First-principles data

Task: estimate the PET-OMAD-S (machine-learned potential) result for HfTiSnS6 (space group Cm) (remark: doubtful: it includes the strain energy of another functional's geometry).
Answer: energy of formation -1.09 eV/atom

Q: What does AM05 give for Ba3In2O6 (space group I4/mmm) (remark: doubtful: it includes the strain energy of another functional's geometry)?
A: The energy of formation is -2.10 eV/atom.

Q: What does PET-OMat-S (machine-learned potential) give for CoNi4Cu3 (space group Cmmm)?
A: The energy of formation is 0.06 eV/atom.

Task: estimate the BEEF-vdW result for ZrNbCrC (space group P-6m2).
Answer: energy of formation -0.04 eV/atom

Task: estimate the rev-vdW-DF2 result for Ti4SeTe7 (space group P3m1).
Answer: energy of formation -0.66 eV/atom

Task: estimate the r2SCAN result for RuW3Ni2Co2Al8 (space group Fmmm).
Answer: energy of formation -0.29 eV/atom

Q: What does r2SCAN give for HfZrSn2Se8 (space group P-1) (remark: doubtful: it includes the strain energy of another functional's geometry)?
A: The energy of formation is -0.93 eV/atom.

Task: estimate the HSE06 result for HfZr3O8 (space group R-3m) (remark: doubtful: it includes the strain energy of another functional's geometry).
Answer: energy of formation -3.62 eV/atom

Q: What does HSE06 give for Mg2InVO6 (space group R3) (remark: doubtful: it includes the strain energy of another functional's geometry)?
A: The energy of formation is -2.36 eV/atom.

Q: What does PET-OMat-S (machine-learned potential) give for LiMgSc8Cu2Zn4 (space group P2/m)?
A: The energy of formation is -0.24 eV/atom.

Q: What does r2SCAN+SOC give for TiMo3W2PtCu (space group Pm) (remark: doubtful: it includes the strain energy of another functional's geometry)?
A: The energy of formation is -0.02 eV/atom.

Task: estimate the BLYP result for ScAuSn (space group P-62m).
Answer: energy of formation -0.48 eV/atom

Q: What does PBEsol give for Zr3N4 (trizirconium tetranitride) (space group R-3m)?
A: The energy of formation is -1.69 eV/atom.

Q: What does PBEsol give for NbRu2Al6 (space group Fmmm)?
A: The energy of formation is -0.39 eV/atom.

Q: What does r2SCAN give for Cd5S3SeTe (space group R3m)?
A: The energy of formation is -0.61 eV/atom.

Task: estimate the WC result for CoPS (cobalt phosphosulphide) (space group Pca21).
Answer: energy of formation -0.72 eV/atom